{"compound": "a free-standing (211) film of 5 cation layers cut from antipolar orthorhombic (Pbca) HfO2", "system": "indexed on a 10.0 × 5.2 × 5.0 Å cell, bare", "method": "one-shot HSE06 on r2SCAN+rVV10 orbitals and geometries", "remark": "not checked against measurements", "surface energy per unit area (mean of both faces) [J/m^2]": 1.24, "relative energy with the bulk monoclinic (P21/c) phase set to zero [meV per cation]": 402.7, "bulk energy of the parent phase with respect to monoclinic P21/c bulk [meV per cation]": 56.9}
{"compound": "a free-standing (111) film of 5 cation layers cut from polar orthorhombic (Pca21) ZrO2", "system": "polar axis c, at +1.5% biaxial strain, with 1 × (OH⁻ added on the positive face and H⁺ added on the negative face) per 47 Å² cell", "method": "r2SCAN on r2SCAN+rVV10 geometries", "remark": "not checked against measurements", "surface energy per unit area (mean of both faces, relative to the equally strained crystal and free H2O at 0 K) [J/m^2]": 1.04, "energy relative to the bulk monoclinic (P21/c) phase without strain and free H2O at 0 K [meV per cation]": 368.3, "energy of the corresponding bulk at the same strain with respect to unstrained monoclinic (P21/c) bulk [meV per cation]": 60.7, "total-energy change per pair of compensating surface charges, relative to the bare film, with H2O consumed (negative if favored) [eV]": -1.987}
{"compound": "polar o-phase (Pca21) Hf0.5Zr0.5O2 (111) film with 2 layers of metal ions and vacuum on both sides", "system": "polar axis c, Hf and Zr in alternate planes, 1×2 cell, with 1 × (O²⁻ added on the positive face and O²⁻ taken off on the negative face) per 91 Å² cell", "method": "LDA on r2SCAN+rVV10 geometries", "remark": "not checked against measurements; it may have no barrier to the lower form; only metastable", "surface energy per unit area (mean of both faces) [J/m^2]": 1.69, "relative energy with the bulk monoclinic (P21/c) phase set to zero [meV per cation]": 1237.9, "energy change relative to the bare film per pair of surface charges added (negative = favorable) [eV]": 2.407, "E_vac at the face with positive polarisation charge referenced to E_vac at the face with negative polarisation charge [eV]": 0.37}